Computed values

Within rev-vdW-DF2, ZrHfBrCl5 (#8) is found to have a formation energy of -1.85 eV/atom.
Within DFT-r2SCAN, Al6PN5 (Cm) (remark: doubtful: it includes the strain energy of another functional's geometry) is found to have a formation energy of -1.28 eV/atom.
bridgmanite (MgSiO3) was studied in DFT-r2SCAN (remark: doubtful: it includes the strain energy of another functional's geometry), where its formation energy equals -2.92 eV/atom. In experiments on MgSiO3 (Pnma), the formation enthalpy is -1457 kJ/mol (Mg-perovskite, 298 K).
Within PET-OMAD-S (machine-learned potential), Cs2TeBr3Cl3 (Fmm2) is found to have a formation energy of -1.30 eV/atom.
TaMoN2 (#164) was studied in MACE-MPA-0 (machine-learned potential), where its formation energy equals -0.66 eV/atom.
Within revPBE, Mg3Zn3Te5Se (#157) (remark: doubtful: it includes the strain energy of another functional's geometry) is found to have a formation energy of -0.68 eV/atom.
Within DFT-PBE, Sc2AlIn3N6 (C2/m) (remark: doubtful: it includes the strain energy of another functional's geometry) is found to have a formation energy of -0.57 eV/atom.
TiAl3O6 (R3) was studied in SevenNet-0 (machine-learned potential), where its formation energy equals -2.95 eV/atom.
In2PSb (P-4m2) was studied in DFT-r2SCAN (remark: doubtful: it includes the strain energy of another functional's geometry), where its formation energy equals -0.26 eV/atom.
Within PET-OMat-S (machine-learned potential), CdSnPbCl6 (#149) is found to have a formation energy of -1.23 eV/atom.
Within PBE+D4, NaO3I (#198) is found to have a formation energy of -0.76 eV/atom. Experiment gives NaO3I (Pnma) a formation enthalpy of -482 kJ/mol (298 K).
A two-dimensional crystal of Td-WTe2 (1-layer) was studied in PET-MAD-S 1.6 (machine-learned potential) (remark: doubtful: it includes the strain energy of another functional's geometry), where its formation energy equals -0.11 eV/atom.
K3Au3Sb2 (#166) was studied in PET-MAD-S 1.6 (machine-learned potential), where its formation energy equals -0.55 eV/atom.
Within PET-OMat-S (machine-learned potential), Sc3In4GaBAl3N12 (#143) is found to have a formation energy of -0.77 eV/atom.
InAsSb2Se2Te4 (#44) was studied in LAK (remark: doubtful: it includes the strain energy of another functional's geometry), where its formation energy equals 0.15 eV/atom.
Within PBE+D3(BJ), ZnSiO3 (#12) is found to have a formation energy of -2.10 eV/atom. When ZnSiO3 (orthorhombic, Pbca) is measured, the formation enthalpy is -1232 kJ/mol.
As2S2Te (#109) was studied in PBEsol+D3 (remark: doubtful: it relaxed to a cell whose proportions differ from the given one's by over 8%), where its formation energy equals -0.01 eV/atom.
Within MACE-MPA-0 (machine-learned potential), Nb2W2Se7Te (#8) (remark: doubtful: it includes the strain energy of another functional's geometry) is found to have a formation energy of -0.63 eV/atom.
Within SCAN, LiFeP (#129) (remark: doubtful: it includes the strain energy of another functional's geometry) is found to have a formation energy of -0.56 eV/atom.
Zn2Sn2As3P (#5) was studied in DFT-PBEsol, where its formation energy equals -0.16 eV/atom.
Within PET-OMat-S (machine-learned potential), HfTaSn2S8 (P2/m) (remark: doubtful: it includes the strain energy of another functional's geometry) is found to have a formation energy of -0.79 eV/atom.
Within DFT-PBEsol, Ag2NiSn (#129) is found to have a formation energy of -0.06 eV/atom.
GaAlN2 (P3m1) was studied in DFT-PBE (remark: doubtful: it includes the strain energy of another functional's geometry), where its formation energy equals -0.84 eV/atom.
Within DFT-r2SCAN, a sheet of VSnS4 (P2/m) (1 layer) (remark: doubtful: it includes the strain energy of another functional's geometry) is found to have a formation energy of -0.66 eV/atom.